Compound  Symmetry  System  Functional  Remark  Result
monoclinic SrYAuSe₃  P2₁/m  -  PBEsol  -  E_form -1.49 eV/atom
tetragonal Tl₅HgNb₂S₈  I-4m2  distant pair  PBEsol  -  lattice parameter a 10.80 Å; unit-cell edge length c 14.50 Å; closest separation of the Hg atom pair 6.505 Å
CaTlTeI  -  substitutional bromine on the iodine site (Br_I) in a sheet, 1-in-9 replacement  r²SCAN  doubtful  valence band maximum below the vacuum level 6.24 eV
Ba2ZrTiO6  Fm-3m  neutral Ti interstitial, 30-atom cell  r²SCAN  doubtful: the moment doesn't fit the electron count, so bands are partly filled on this k-mesh  total magnetic moment per cell 1.588 Bohr magnetons; highest spin moment of any atom 0.403 Bohr magnetons
trigonal YAlSi  P31m  neutral interstitial oxygen (Oᵢ), 27-atom cell, chemical potentials of the pure elements  r²SCAN  -  ΔEf -3.64 eV
CsHSe  -  (100) slab, about 10 Å thick, orientation given in the ordered crystal's axes, with sodium in place of the outermost cesium  PBEsol  -  valence band maximum below the vacuum level 4.92 eV
tetragonal Mg₂PdBi  P4/mmm  (110) face, thickness t = 9.3 Å  MS-PBEl  doubtful: it includes the strain energy of another functional's geometry  surface formation energy 0.71 J m⁻²
orthorhombic Ba₂Lu₂O₅  Ima2  neutral vacant barium site (Va_Ba), 36-atom cell, chemical potentials of the pure elements  PBEsol  -  ΔEf 7.42 eV
triclinic SnPt₄S₁₀  P-1  substitutional iron on the platinum site (Fe_Pt) (site 2 of 2), 1-in-8 replacement  PET-OMat-S (machine-learned potential)  doubtful: it includes the strain energy of another functional's geometry  substitution energy 0.46 eV
tolovkite (IrSbS)  P2₁3  (001) face, thickness t = 6.0 Å  HISS  -  electron affinity χ 4.26 eV
tetragonal Y₄AgAl₃  P4/mmm  -  PBEsol  -  bulk modulus B0 69 GPa
Cs2NaCrF6  Fm-3m  (110) surface, 6.1 Å film  HSEsol  -  electron affinity χ 1.40 eV
Zr₃TiTe₈  -  substitutional arsenic on the tellurium site (As_Te) (next to 1 Ti and 2 Zr) in a sheet, 1-in-24 replacement  HSE06  -  theoretical electronic gap between occupied and empty levels 0.000 eV
In7P6As  Cm  Sb substituting for P (site 6 of 6), 5.56% Sb  HSE06  -  lattice parameter a 18.36 Å; cell parameter along the b axis 4.216 Å; unit-cell edge length c 10.32 Å; mean distance between the dopant and its 4 nearest neighbours 2.759 Å; lattice volume change on a per-atom basis 1.450 %
orthorhombic TaIrSi  Pnma  substitutional scandium on the tantalum site (Sc_Ta), 1-in-8 replacement  PBEsol  -  near-Fermi-level density of states (DOS, window half-width ≈ 0.4 eV) 0.392 states/eV per atom
MnCoFe6Ni16  Cmmm  -  PBEsol  -  net magnetic moment μ 1.27 μB/atom